Simulation summary

Zr4MnFe3 (space group P4/mmm) | DFT (r2SCAN) | net moment 0.62 μB per atom